Relaxed structures from a DFT study of Ge on C's site at the 30° Shockley partial in C (Fd-3m)

They can include metastable forms and reference structures, such as a clean host or a free molecule. Learned potentials proposed many of the starting structures, and made any amorphous part.

The defect in the dipole's cell (C575Ge, charge +2), relaxed in r2SCAN:
576
Lattice="13.4648 -12.3769 0.6472 12.7765 12.3769 -0.4994 0 0 10.0687" pbc="T T T"
C 7.864 5.903 -0.176
C 10.813 3.851 -0.058
C 16.62 4.385 -0.078
C 12.257 5.909 -0.055
C 16.609 5.916 -0.088
C 9.333 6.422 -0.108
C 13.711 6.421 -0.051
C 18.055 6.432 -0.129
C 9.353 7.977 -0.088
C 9.401 1.781 -0.024
C 13.773 1.802 0.009
C 10.847 2.308 -0.018
C 15.209 2.323 -0.014
C 15.179 3.863 -0.047
C 12.267 4.366 -0.046
C 13.722 7.962 -0.035
C 10.827 8.484 -0.041
C 15.171 8.47 -0.045
C 10.877 10.031 0.013
C 15.196 10.011 -0.007
C 12.341 10.544 0.033
C 8.115 -0.293 0.134
C 12.395 -0.261 0.084
C 9.507 0.235 0.077
C 8.141 -1.855 0.207
C 18.369 -4.411 0.31
C 6.736 -3.942 0.312
C 6.734 -2.454 0.303
Ge 19.895 -2.216 0.287
C 5.28 -4.428 0.373
C 19.859 -4.033 0.386
C 3.853 -1.861 0.467
C 3.887 -0.282 0.56
C 2.506 0.249 0.625
C 21.6 -1.702 0.661
C 2.63 1.814 0.746
C 25.887 -0.262 0.766
C 24.469 0.268 0.805
C 4.129 2.312 0.806
C 21.571 -0.183 0.897
C 4.16 3.858 0.867
C 21.673 2.392 0.997
C 21.684 3.914 1.011
C 5.643 4.348 0.981
C 20.234 1.904 1.119
C 8.609 3.837 1.14
C 18.789 4.413 1.11
C 18.782 5.933 1.106
C 7.133 6.413 1.062
C 6.026 -0.437 1.202
C 7.182 1.742 1.156
C 15.945 1.816 1.246
C 8.638 2.29 1.188
C 17.373 2.347 1.201
C 13.002 3.855 1.222
C 17.35 3.883 1.168
C 10.071 4.361 1.179
C 14.448 4.371 1.213
C 10.066 5.91 1.169
C 14.437 5.91 1.203
C 11.529 6.422 1.2
C 15.885 6.423 1.184
C 11.545 7.968 1.22
C 15.89 7.956 1.194
C 13.005 8.478 1.235
C 14.573 -0.253 1.331
C 18.871 -0.177 1.342
C 11.656 0.25 1.333
C 16.003 0.272 1.305
C 11.591 1.795 1.265
C 13.034 2.313 1.257
C 13.045 10.024 1.281
C 14.497 10.536 1.279
C 11.755 -10.538 1.39
C 13.209 -10.028 1.389
C 13.242 -8.484 1.434
C 14.703 -7.978 1.45
C 13.234 -3.86 1.443
C 13.196 -2.317 1.407
C 10.286 -1.817 1.419
C 14.636 -1.799 1.4
C 10.225 -0.272 1.36
C 7.346 0.201 1.353
C 10.354 -7.958 1.473
C 10.355 -6.425 1.483
C 14.713 -6.431 1.468
C 11.802 -5.914 1.463
C 16.175 -5.925 1.499
C 11.788 -4.374 1.453
C 16.166 -4.373 1.488
C 8.886 -3.883 1.497
C 17.628 -3.857 1.532
C 8.86 -2.345 1.465
C 17.562 -2.292 1.507
C 20.221 0.431 1.481
C 19.117 -6.467 1.624
C 7.457 -5.936 1.56
C 7.45 -4.416 1.556
C 6.009 -1.909 1.551
C 20.605 -4.414 1.698
C 4.558 -3.916 1.656
C 4.573 -2.392 1.672
C 18.941 -1.686 1.67
C 22.094 -3.877 1.804
C 4.738 0.212 1.795
C 22.182 -2.315 1.893
C 23.654 -1.823 1.949
C 1.788 -0.271 1.866
C 0.37 0.258 1.904
C 23.757 -0.248 2.053
C 22.38 0.302 2.12
C 4.865 1.763 2.062
C 22.4 1.868 2.206
C 6.385 2.242 2.306
C 6.386 3.817 2.289
C 20.961 4.426 2.293
C 7.862 5.901 2.347
C 19.505 2.454 2.365
C 19.504 3.94 2.354
C 7.861 4.343 2.362
C 16.622 4.385 2.439
C 16.611 5.917 2.429
C 9.332 6.424 2.411
C 18.058 6.432 2.388
C 9.347 7.98 2.431
C 18.107 0.321 2.547
C 9.393 1.779 2.496
C 13.775 1.803 2.526
C 18.088 1.868 2.466
C 10.844 2.305 2.501
C 15.211 2.323 2.504
C 10.811 3.85 2.46
C 15.18 3.863 2.47
C 12.266 4.366 2.472
C 12.257 5.909 2.463
C 13.712 6.421 2.467
C 13.724 7.964 2.482
C 10.824 8.485 2.481
C 15.177 8.473 2.472
C 10.88 10.033 2.542
C 15.21 10.016 2.509
C 13.916 -10.549 2.636
C 12.402 -0.26 2.6
C 16.719 -0.233 2.592
C 9.467 0.237 2.607
C 13.834 0.258 2.58
C 12.34 10.544 2.56
C 11.056 -10.009 2.677
C 15.387 -10.038 2.658
C 11.075 -8.471 2.713
C 15.425 -8.493 2.71
C 12.524 -7.966 2.703
C 12.53 -6.425 2.717
C 13.983 -5.916 2.721
C 9.617 -4.386 2.743
C 13.969 -4.373 2.712
C 11.057 -3.866 2.712
C 15.42 -3.859 2.725
C 11.023 -2.325 2.678
C 15.37 -2.312 2.691
C 8.118 -1.836 2.729
C 12.457 -1.806 2.655
C 16.798 -1.788 2.704
C 8.024 -0.301 2.662
C 16.899 -7.993 2.758
C 8.184 -6.435 2.796
C 16.911 -6.439 2.776
C 9.629 -5.918 2.754
C 18.382 -5.932 2.844
C 18.38 -4.366 2.826
C 6.717 -3.899 2.833
C 6.701 -2.354 2.824
C 5.277 -4.419 2.891
C 19.856 -3.841 2.894
C 19.849 -2.256 2.898
C 3.888 -1.86 2.982
C 21.414 -1.77 3.117
C 3.992 -0.301 3.065
C 2.553 0.245 3.125
C 20.275 0.432 3.178
C 25.878 -0.261 3.298
C 21.594 -0.214 3.329
C 24.459 0.27 3.336
C 2.642 1.81 3.258
C 4.135 2.307 3.319
C 4.165 3.859 3.381
C 20.258 1.906 3.541
C 21.682 2.401 3.496
C 21.688 3.919 3.524
C 5.645 4.352 3.495
C 18.788 4.415 3.637
C 18.782 5.934 3.63
C 7.123 6.439 3.564
C 7.16 1.735 3.683
C 8.631 2.284 3.708
C 17.37 2.353 3.727
C 8.604 3.834 3.658
C 13.002 3.856 3.739
C 17.348 3.887 3.693
C 10.069 4.359 3.697
C 14.448 4.371 3.729
C 10.064 5.91 3.686
C 14.437 5.91 3.72
C 11.528 6.421 3.717
C 15.884 6.423 3.701
C 11.543 7.967 3.736
C 15.888 7.955 3.712
C 18.966 -0.195 3.77
C 11.659 0.251 3.842
C 15.994 0.271 3.833
C 11.593 1.795 3.78
C 15.942 1.818 3.77
C 13.034 2.313 3.773
C 13.006 8.478 3.752
C 13.048 10.023 3.796
C 14.501 10.536 3.793
C 11.753 -10.538 3.913
C 13.208 -10.027 3.91
C 13.192 -2.317 3.928
C 10.287 -1.817 3.93
C 14.628 -1.8 3.923
C 10.232 -0.271 3.867
C 14.567 -0.253 3.857
C 7.27 0.199 3.937
C 13.241 -8.483 3.952
C 10.355 -7.956 3.99
C 14.703 -7.975 3.968
C 10.356 -6.424 4
C 14.713 -6.429 3.985
C 11.802 -5.913 3.981
C 16.177 -5.921 4.016
C 11.787 -4.374 3.971
C 16.167 -4.369 4.004
C 8.887 -3.883 4.008
C 13.232 -3.861 3.961
C 17.632 -3.849 4.044
C 8.861 -2.345 3.976
C 17.597 -2.295 3.997
C 19.079 -1.744 4.04
C 19.119 -6.456 4.137
C 7.457 -5.935 4.07
C 7.45 -4.416 4.064
C 20.596 -4.366 4.203
C 4.554 -3.919 4.178
C 4.564 -2.399 4.208
C 5.984 -1.906 4.16
C 22.078 -3.867 4.321
C 22.113 -2.311 4.386
C 23.611 -1.815 4.449
C 1.8 -0.271 4.372
C 4.659 0.218 4.377
C 0.38 0.258 4.411
C 5.971 -0.434 4.524
C 23.699 -0.248 4.58
C 22.257 0.3 4.64
C 4.844 1.774 4.591
C 22.359 1.858 4.721
C 6.378 2.256 4.825
C 6.382 3.824 4.805
C 20.963 4.418 4.809
C 19.538 2.354 4.875
C 19.522 3.899 4.867
C 7.858 4.35 4.875
C 7.858 5.915 4.857
C 16.609 5.918 4.946
C 9.329 6.428 4.925
C 18.055 6.434 4.905
C 9.343 7.983 4.944
C 18.21 0.305 5.035
C 9.402 1.78 5.01
C 13.771 1.803 5.043
C 18.116 1.84 4.969
C 10.847 2.307 5.017
C 15.206 2.324 5.02
C 10.813 3.851 4.976
C 15.178 3.865 4.987
C 12.266 4.366 4.989
C 16.618 4.389 4.956
C 12.257 5.909 4.98
C 13.711 6.421 4.984
C 13.722 7.962 4.999
C 10.819 8.486 4.993
C 15.172 8.47 4.99
C 10.863 10.032 5.046
C 15.198 10.011 5.027
C 12.393 -0.26 5.118
C 16.763 -0.24 5.089
C 9.507 0.235 5.111
C 13.824 0.258 5.098
C 12.336 10.545 5.067
C 13.921 -10.549 5.15
C 11.039 -10.018 5.195
C 15.391 -10.039 5.173
C 11.068 -8.476 5.23
C 15.427 -8.493 5.225
C 12.521 -7.969 5.22
C 12.528 -6.426 5.235
C 13.983 -5.917 5.238
C 13.969 -4.372 5.228
C 11.054 -3.866 5.229
C 15.423 -3.858 5.239
C 11.018 -2.324 5.196
C 15.383 -2.312 5.197
C 8.141 -1.855 5.241
C 12.451 -1.806 5.173
C 16.834 -1.787 5.202
C 8.115 -0.293 5.168
C 16.9 -7.993 5.273
C 8.181 -6.434 5.313
C 16.912 -6.438 5.292
C 9.628 -5.918 5.271
C 9.614 -4.385 5.261
C 18.379 -4.363 5.34
C 6.736 -3.941 5.347
C 6.734 -2.454 5.337
C 18.383 -5.929 5.358
C 5.28 -4.427 5.408
C 19.854 -3.832 5.408
C 19.85 -2.251 5.38
C 3.854 -1.86 5.501
C 21.379 -1.769 5.639
C 3.888 -0.282 5.595
C 2.507 0.25 5.66
C 25.883 -0.262 5.801
C 24.462 0.267 5.839
C 2.631 1.815 5.78
C 4.13 2.314 5.84
C 21.506 -0.215 5.908
C 4.162 3.861 5.9
C 21.67 2.39 6.029
C 21.684 3.915 6.045
C 5.644 4.354 6.012
C 20.231 1.909 6.147
C 18.788 4.415 6.143
C 18.782 5.934 6.14
C 7.122 6.438 6.077
C 6.026 -0.437 6.236
C 7.182 1.742 6.189
C 8.638 2.289 6.22
C 17.371 2.353 6.229
C 8.609 3.836 6.17
C 17.348 3.886 6.2
C 10.071 4.361 6.212
C 14.448 4.371 6.247
C 10.065 5.911 6.2
C 14.437 5.91 6.238
C 11.528 6.422 6.232
C 15.885 6.423 6.218
C 15.89 7.956 6.228
C 18.887 -0.196 6.334
C 15.999 0.272 6.333
C 11.591 1.795 6.3
C 15.943 1.817 6.277
C 13.033 2.313 6.291
C 13.001 3.856 6.257
C 11.543 7.968 6.251
C 13.005 8.478 6.267
C 13.045 10.024 6.31
C 14.498 10.536 6.311
C 11.753 -10.54 6.424
C 13.209 -10.029 6.424
C 13.192 -2.317 6.44
C 14.63 -1.8 6.429
C 10.225 -0.272 6.395
C 14.57 -0.253 6.362
C 7.346 0.201 6.387
C 11.655 0.251 6.368
C 13.241 -8.484 6.468
C 10.352 -7.959 6.508
C 14.703 -7.977 6.484
C 10.354 -6.425 6.517
C 14.713 -6.43 6.502
C 11.801 -5.914 6.497
C 16.176 -5.922 6.532
C 11.787 -4.375 6.487
C 16.165 -4.372 6.519
C 8.886 -3.883 6.532
C 13.232 -3.861 6.477
C 8.859 -2.345 6.5
C 17.588 -2.3 6.5
C 10.285 -1.817 6.454
C 19.052 -1.751 6.511
C 20.213 0.436 6.494
C 7.457 -5.935 6.595
C 7.45 -4.415 6.591
C 17.626 -3.852 6.556
C 6.009 -1.909 6.585
C 19.118 -6.456 6.653
C 20.595 -4.368 6.717
C 4.558 -3.916 6.691
C 4.574 -2.392 6.706
C 22.08 -3.87 6.837
C 4.738 0.212 6.829
C 22.117 -2.321 6.896
C 1.788 -0.271 6.899
C 0.369 0.258 6.936
C 23.621 -1.82 6.956
C 23.741 -0.254 7.078
C 22.357 0.279 7.143
C 4.865 1.763 7.096
C 22.391 1.858 7.234
C 6.385 2.242 7.338
C 6.385 3.817 7.319
C 20.96 4.426 7.327
C 19.503 2.455 7.393
C 19.503 3.941 7.387
C 7.861 4.342 7.387
C 7.863 5.898 7.366
C 9.331 6.423 7.441
C 18.058 6.432 7.422
C 18.103 0.32 7.54
C 9.393 1.779 7.53
C 18.087 1.865 7.48
C 10.844 2.305 7.535
C 15.211 2.323 7.536
C 10.811 3.85 7.493
C 15.18 3.863 7.504
C 12.266 4.366 7.506
C 16.622 4.384 7.473
C 12.257 5.91 7.496
C 16.611 5.917 7.464
C 13.712 6.421 7.5
C 9.347 7.981 7.461
C 13.724 7.964 7.515
C 10.824 8.485 7.509
C 15.176 8.473 7.506
C 15.209 10.016 7.542
C 12.401 -0.26 7.634
C 16.714 -0.232 7.61
C 9.467 0.237 7.642
C 13.833 0.258 7.613
C 13.775 1.803 7.56
C 10.878 10.033 7.556
C 12.339 10.544 7.581
C 13.916 -10.549 7.669
C 11.051 -10.014 7.709
C 15.387 -10.038 7.692
C 11.072 -8.474 7.746
C 15.425 -8.493 7.743
C 12.522 -7.968 7.736
C 13.969 -4.373 7.745
C 11.057 -3.866 7.746
C 11.023 -2.325 7.713
C 15.37 -2.313 7.705
C 12.457 -1.806 7.689
C 16.801 -1.787 7.703
C 8.024 -0.301 7.696
C 16.898 -7.993 7.791
C 8.184 -6.435 7.83
C 12.529 -6.426 7.751
C 16.91 -6.44 7.809
C 9.629 -5.918 7.788
C 13.982 -5.917 7.755
C 9.617 -4.386 7.778
C 15.42 -3.859 7.754
C 19.829 -2.253 7.84
C 8.118 -1.836 7.763
C 18.381 -5.933 7.874
C 5.277 -4.419 7.926
C 18.376 -4.367 7.853
C 6.717 -3.899 7.868
C 19.847 -3.841 7.918
C 6.701 -2.354 7.859
C 3.888 -1.86 8.016
C 21.407 -1.772 8.143
C 3.992 -0.301 8.099
C 2.553 0.244 8.158
C 20.262 0.434 8.196
C 25.876 -0.262 8.325
C 2.642 1.809 8.291
C 21.579 -0.22 8.363
C 24.455 0.27 8.364
C 4.134 2.305 8.352
C 4.163 3.855 8.414
C 21.679 2.398 8.526
C 5.643 4.347 8.527
C 20.254 1.904 8.571
C 21.687 3.918 8.556
C 7.133 6.409 8.58
C 18.923 -0.165 8.739
C 7.16 1.735 8.717
C 8.631 2.284 8.741
C 8.605 3.834 8.69
C 17.349 3.883 8.725
C 10.07 4.359 8.73
C 18.788 4.413 8.671
C 10.065 5.909 8.718
C 18.782 5.933 8.665
C 11.529 6.421 8.75
C 15.884 6.422 8.735
C 15.888 7.954 8.747
C 11.593 1.795 8.815
C 15.943 1.816 8.801
C 13.035 2.313 8.807
C 17.371 2.347 8.754
C 13.002 3.855 8.773
C 14.448 4.371 8.763
C 14.437 5.91 8.754
C 11.545 7.968 8.768
C 13.006 8.478 8.784
C 13.046 10.023 8.826
C 14.5 10.536 8.825
C 11.751 -10.539 8.944
C 13.207 -10.028 8.943
C 18.958 -1.664 8.876
C 10.232 -0.271 8.902
C 14.569 -0.253 8.889
C 11.66 0.25 8.877
C 15.995 0.271 8.861
C 13.24 -8.483 8.986
C 10.354 -7.957 9.023
C 14.702 -7.977 9.001
C 10.356 -6.425 9.034
C 14.712 -6.43 9.019
C 11.802 -5.914 9.015
C 16.175 -5.924 9.049
C 11.788 -4.374 9.005
C 16.167 -4.37 9.036
C 8.887 -3.883 9.043
C 13.234 -3.861 8.995
C 8.861 -2.345 9.011
C 13.195 -2.317 8.96
C 17.559 -2.281 8.984
C 10.288 -1.817 8.965
C 14.634 -1.8 8.95
C 7.27 0.199 8.971
C 7.457 -5.936 9.105
C 7.45 -4.416 9.098
C 17.631 -3.851 9.068
C 19.116 -6.467 9.166
C 20.608 -4.423 9.227
C 4.553 -3.92 9.213
C 4.563 -2.399 9.242
C 5.984 -1.906 9.195
C 22.092 -3.877 9.36
C 22.178 -2.306 9.418
C 1.799 -0.272 9.405
C 4.659 0.218 9.412
C 0.379 0.257 9.443
C 23.644 -1.817 9.461
C 5.971 -0.434 9.559
C 23.708 -0.245 9.607
C 4.844 1.773 9.625
C 22.268 0.312 9.672
C 22.362 1.864 9.751
C 6.382 3.821 9.84
C 20.963 4.415 9.844
C 6.377 2.254 9.86
C 19.538 2.347 9.911
C 19.522 3.895 9.902
C 7.86 4.345 9.91
C 18.115 1.837 10.005
C 16.759 -0.237 10.124
C 13.827 0.257 10.133
C 18.198 0.305 10.067
C 13.92 -10.551 10.183
C 11.041 -10.016 10.227
C 15.388 -10.041 10.206
C 11.02 -2.324 10.23
C 15.386 -2.31 10.232
C 12.455 -1.806 10.207
C 16.831 -1.779 10.232
C 11.069 -8.475 10.264
C 15.424 -8.498 10.259
C 12.521 -7.968 10.254
C 16.894 -8.002 10.307
C 16.904 -6.454 10.326
C 8.181 -6.435 10.347
C 12.529 -6.426 10.269
C 9.628 -5.919 10.306
C 13.984 -5.916 10.272
C 9.614 -4.385 10.295
C 13.972 -4.372 10.262
C 11.055 -3.866 10.264
C 15.426 -3.857 10.274
C 18.363 -5.957 10.392
